Simulation summary

Crystal  System  Method  Remark  Result
ligand-exchange pathway from VCl$_4$ + Zn(C$_2$H$_5$)$_2$ to V(C$_2$H$_5$)Cl$_3$ + Zn(C$_2$H$_5$)Cl in the gas phase  -  r2SCAN-D4//ωB97X-D3(BJ)  not checked against measurements  ΔH$_{rxn}$ at 298 K -45.5 kJ/mol
initially bare cubic TaN(100), then modified (N replaced by O: 2.6 per nm²)  recoil ejection of O from the surface, kick along the outward normal to the O atom, which has 1 O-Ta bond to the surface and is outermost, 0.77 nm² cell at 0 K  r2SCAN meta-GGA  not checked against measurements  ΔE for removal of neutral O to infinity (all atoms frozen) 8.68 eV